First-principles data

compound, symmetry, method, mean atomic volume [Å³/atom]
MgTiTe, P4/nmm, r²SCAN+rVV10, 21.1